Relaxed structures from a DFT study of an ordered monolayer of the thiol C11H24OS (R-SH → RS* + H*, R = 11-hydroxyundecyl, H* on a surface anion) on bare AlN(10-10)

They can include metastable forms, forms that only their symmetry keeps from distorting, and reference structures, such as a clean host or a free molecule. Many lattices were held, and may come from another functional. Learned potentials proposed many of the starting structures, and made any amorphous part.

A slab (40 Al, 22 C, 48 H, 40 N, 2 O and 2 S atoms), relaxed in rev-vdW-DF2 with the first 40 atoms held:
154
Lattice="-13.2937 -1.4621 0 -0.3952 -5.8486 0 0 0 42" pbc="T T F"
N -5.389 -6.379 1
N -13.207 -4.917 1
N -2.651 -4.917 1
N -10.469 -3.455 1
N -7.731 -1.993 1
Al -12.383 -6.46 1.201
Al -9.645 -4.998 1.201
Al -6.907 -3.536 1.201
Al -4.17 -2.074 1.201
Al -1.432 -0.612 1.201
N -10.665 -6.383 1.84
Al -4.295 -5.133 1.763
N -7.927 -4.92 1.84
Al -12.113 -3.671 1.763
Al -1.557 -3.671 1.763
N -5.19 -3.458 1.84
Al -9.376 -2.209 1.763
N -13.008 -1.996 1.84
N -2.452 -1.996 1.84
Al -6.638 -0.747 1.763
N -4.031 -5.627 3.64
N -11.849 -4.165 3.64
N -1.293 -4.165 3.64
N -9.112 -2.703 3.64
N -6.374 -1.241 3.64
Al -10.961 -5.829 3.68
Al -0.405 -5.829 3.68
Al -8.223 -4.367 3.68
Al -5.485 -2.905 3.68
Al -2.747 -1.443 3.68
N -12.045 -7.092 4.535
Al -5.674 -5.846 4.512
N -9.308 -5.63 4.535
Al -2.936 -4.384 4.512
N -6.57 -4.168 4.535
Al -10.754 -2.921 4.512
Al -0.198 -2.921 4.512
N -3.832 -2.706 4.535
Al -8.017 -1.459 4.512
N -1.094 -1.244 4.535
Al -9.595 -5.102 6.346
N -13.209 -4.898 6.319
N -2.666 -4.899 6.318
Al -4.114 -2.176 6.341
N -7.74 -1.984 6.334
Al -1.366 -0.724 6.348
Al -12.321 -6.58 6.354
N -5.405 -6.343 6.353
Al -6.841 -3.662 6.354
N -10.487 -3.428 6.351
Al -7.061 -6.58 7.227
Al -4.282 -5.099 7.24
N -7.954 -4.907 7.241
Al -12.148 -3.656 7.247
Al -1.57 -3.638 7.191
N -5.187 -3.428 7.248
Al -9.386 -2.173 7.231
N -13.013 -1.985 7.219
N -2.486 -1.964 7.229
N -10.67 -6.342 7.257
N -1.277 -4.189 8.931
Al -10.996 -5.861 9.094
N -3.993 -5.622 9.125
Al -8.199 -4.375 9.056
N -11.869 -4.19 9.13
Al -5.494 -2.936 9.069
N -9.106 -2.717 9.058
Al -2.68 -1.447 9.063
N -6.375 -1.262 9.061
Al -0.003 -0.019 9.072
Al -5.743 -5.723 9.703
Al -10.831 -2.785 9.727
N -12.062 -7.086 9.907
N -9.29 -5.66 9.914
N -6.574 -4.167 9.868
Al -0.32 -2.913 9.931
N -3.809 -2.739 9.913
N -1.082 -1.262 9.872
Al -2.807 -4.373 9.96
Al -8.003 -1.511 10.026
H -9.44 -5.382 10.898
H -3.933 -2.447 10.895
H -0.501 -0.297 11.759
H -7.504 -4.044 11.909
S -1.547 -3.821 11.943
S -7.971 -1.694 12.266
C -0.937 -5.434 12.596
H -12.133 -6.375 12.666
H -5.47 -5.415 12.714
H -5.342 -2.968 12.709
C -7.464 -3.385 12.786
H -11.822 -2.954 12.771
C -12.898 -6.827 13.323
H -1.728 -5.778 13.281
C -6.068 -3.446 13.395
H -8.211 -3.719 13.522
C -5.641 -4.89 13.68
C -12.077 -2.402 13.703
H -3.267 -1.067 13.84
H -10.247 -4.451 14.062
H -3.566 -4.417 14.103
H -12.942 -2.943 14.135
H -12.976 -6.196 14.228
H -6.476 -5.44 14.155
H -10.031 -1.947 14.242
H -6.04 -2.852 14.329
C -4.393 -4.999 14.554
C -10.9 -2.48 14.67
C -3.549 -0.592 14.802
C -10.512 -3.922 15
H -1.612 -2.592 15.064
H -8.673 -5.947 15.227
H -4.406 -1.181 15.184
H -1.928 -5.939 15.429
H -11.394 -4.461 15.398
H -4.602 -4.517 15.53
H -8.498 -3.438 15.63
H -11.162 -1.944 15.604
C -2.385 -0.702 15.788
C -9.354 -4.041 15.991
C -1.918 -2.138 16.028
C -8.899 -5.485 16.209
H -6.644 -1.66 16.327
H -13.409 -5.658 16.401
H -2.767 -2.742 16.398
H -9.729 -6.075 16.64
H -13.191 -3.128 16.647
H -6.845 -5.007 16.685
H -3.077 -6.098 16.755
H -9.644 -3.589 16.96
C -0.77 -2.23 17.032
C -7.676 -5.601 17.116
C -0.352 -3.667 17.346
H -4.902 -3.2 17.319
C -6.817 -1.195 17.319
H -11.438 -1.356 17.679
H -4.73 -0.716 17.682
H -11.57 -4.696 17.821
H -1.211 -4.201 17.793
H -7.63 -1.775 17.794
H -1.074 -1.73 17.971
H -7.903 -5.147 18.1
C -5.538 -1.305 18.152
C -12.435 -5.209 18.279
C -5.065 -2.744 18.31
C -12.034 -6.642 18.605
H -5.837 -3.35 18.825
O -3.798 -2.86 18.983
H -12.861 -7.162 19.13
H -12.66 -4.669 19.22
H -5.71 -0.864 19.153
O -10.816 -6.732 19.366
H -3.876 -2.418 19.849
H -10.909 -6.162 20.152
